Computed values

1. NiBiSe (P213), neutral Bi-on-Ni antisite, 24-atom cell, from the pure elements: PET-OMat-S (machine-learned potential) energy of formation 2.23 eV
2. TiMnRuAl (F-43m): MS-B86bl N(E) within ~0.2 eV of EF 0.951 states/eV per atom, avg. Fermi velocity vF 1.681 10⁵ m/s, spin polarization near the Fermi level -96.06 %, largest atomic spin magnetic moment 2.313 μ_B
3. FePd5Cu6(001) surface (Immm), slab thickness = 17.2 Å: GAM (remark: doubtful: it includes the strain energy of another functional's geometry) γ_surf 1.19 J m-2
4. VIr2 (I41/amd): DFT-PBEsol bulk modulus K 331 GPa
5. Nb2O3 (R-3): DFT-HSE06 volume 13.5 Å3/atom
6. CaRhAsF (P4/nmm), neutral fluorine-site vacancy (V(F)), 32-atom supercell: DFT-PBEsol N(E) within ~0.4 eV of EF 0.465 states/eV per atom
7. zinc-blende BeSe (F-43m), Sn substituting for Be, 1 in 16: DFT-PBEsol ΔE_sub 3.31 eV
8. NbVMo2F12 (I4/mmm): MS1 (remark: not the ground state; doubtful: it includes the strain energy of another functional's geometry) enthalpy of formation -2.59 eV/atom